InAl2Sb3 [Imm2, #44], strained +2.25% in shear between [010] and [100] / PBE0@PBE / calculated E_g: 2.0 eV
In3AlN2As2 [Pmm2, #25] / HSEsol / calculated E_g: 0.0 eV
CdSnSi2O7 [C2, #5] / DFT-HSE06 / calculated E_g: 4.6 eV
RbKC2O2 [Cmcm, #63], uniaxial strain ∥ [010]: -3% / DFT (LDA) / calculated E_g: 2.0 eV
Fe3Pt2Pd3 [P-4m2, #115], biaxially strained by +4.5% in the (001) plane / DFT (LDA) / calculated E_g: 0.0 eV
Pt5O8 [F-43m, #216] / MVS / calculated E_g: 0.3 eV
chromium hexafluoride [R-3, #148] / revTPSS / calculated E_g: 1.8 eV
P2WO6 [C2/m, #12] / DFT-HSE06 / calculated E_g: 2.4 eV
Ge5Te6 [R-3m, #166] / TASK / calculated E_g: 0.0 eV
Li4In2Al2Se3S5 [P1, #1], biaxially strained by +1% in the (100) plane / DFT-r2SCAN / calculated E_g: 3.1 eV
XeC2O4F2 [C2/m, #12], biaxially strained by -1.5% in the (100) plane / r2SCAN+D3(BJ) / calculated E_g: 3.9 eV
BeCu2GeS4 [Aem2, #39] / B3PW91 / calculated E_g: 2.3 eV
Fe2Au3Ge [P6_3/mmc, #194] / DFT (LDA) / calculated E_g: 0.0 eV
Pb3Si4C2Ge5 [R3m] / DFT-r2SCAN / calculated E_g: 0.0 eV
Y6GeTe3Se2 [C2/m, #12] / HISS / calculated E_g: 0.0 eV
TiVO4 [I-4m2, #119], biaxially strained by +1.5% in the (001) plane / DFT-HSE06 / calculated E_g: 0.0 eV
Zn3Al4Ga [R-3m, #166], strained +2.4% in shear between [1-100] and [11-20] / optB88-vdW / calculated E_g: 0.0 eV
arsenic monosulfide [C2/c, #15] / r2SCAN+rVV10 / calculated E_g: 1.6 eV [experiment: AsS (realgar, P21/c): band gap = 2.5 eV]
NaCdBr3 [R-3] / DFT-r2SCAN / calculated E_g: 3.6 eV
CdBe4S3Te2 [Imm2] / TPSSh / calculated E_g: 1.5 eV
Cs3KRb2O6 [Imm2, #44] / DFT-PBEsol / calculated E_g: 1.8 eV
CoNi2Rh3Al6 [Pm, #6] / DFT-HSE06 / calculated E_g: 0.0 eV
iodine pentafluoride [Cmc2_1, #36], P = 2 GPa / HSE06+D3 / calculated E_g: 6.3 eV
TaVSi [P-62m, #189] / LAK / calculated E_g: 0.0 eV